Calculated properties

[DFT (r2SCAN)] Ca₃Pd₂Ag₇ [R-3m, No. 166]: unit-cell parameter a = 5.548 Å, unit cell dimension c = 27.70 Å
[HSE06+D3(BJ)] Ga8Te2Se5S [P1], Bi substituting for Te (site 2 of 2), 1 in 4: calculated maximum gap around the Fermi energy = 0.382 eV, calculated HOMO-LUMO gap = 0.000 eV
[hybrid DFT (HSE06)] ThAu2Si2 [I4/mmm], (100) surface, 4.3 Å film: D(E) averaged from about 0.2 eV below to about 0.2 eV above EF = 0.302 states/eV per atom
[DFT-PBEsol] ScAlTaNbO₈ [Cm, No. 8]: mixing enthalpy with respect to Cm Al₂TaNbO₈ and Cm Sc₂TaNbO₈ = 28.34 meV per atom
[DFT-PBEsol] (100)-oriented Ti₂RuB₂ surface [P4/mbm, No. 127], 5.8 Å film: surface energy γ = 3.81 J m-2
[hybrid DFT (HSE06)] SnBr₂ [Pnma, No. 62], neutral Br self-interstitial (Brᵢ), 24-atom cell, Sn-rich (remark: doubtful: it includes the strain energy of another functional's geometry): formation energy = 3.05 eV
[DFT (r2SCAN)] Lu₈C₃N [R-3m, No. 166]: formation energy from the elements = -0.74 eV/atom
[hybrid DFT (HSE06)] Fe₂Pt₃Ni₃ [I4₁22, No. 98], neutral Ni monovacancy (V_{Ni}) (next to 4 Fe, 4 Ni and 4 Pt), 32-atom cell, from the pure elements (remark: doubtful: it includes the strain energy of another functional's geometry): formation energy = 1.53 eV
[DFT (r2SCAN)] Mg₅MnS₆ [C2/m, No. 12], neutral Mg monovacancy (V_{Mg}) (site 2 of 3), 36-atom cell: M_tot per cell = 13 Bohr magnetons, largest on-site spin moment = 4.486 Bohr magnetons
[HSE12s] CrMn₂Si [Fm-3m, No. 225], Co substitutional on Mn (Co_{Mn}), 1 in 16: D(E) averaged from about 0.4 eV below to about 0.4 eV above EF = 0.396 states/eV per atom
[DFT (r2SCAN)] Si3GeSn2 [P3m1]: D(E) averaged from about 0.4 eV below to about 0.4 eV above EF = 0.159 states/eV per atom
[DFT (r2SCAN)] FeB₄ [Pnnm, No. 58]: D(E) averaged from about 0.4 eV below to about 0.4 eV above EF = 0.332 states/eV per atom, Hill shear modulus = 208.0 GPa, Young's modulus (Voigt–Reuss–Hill average) = 501.5 GPa, VRH Poisson's ratio = 0.206, longitudinal sound velocity vl (polycrystalline) = 11.01 km/s, transverse sound velocity vt of the polycrystalline aggregate = 6.700 km/s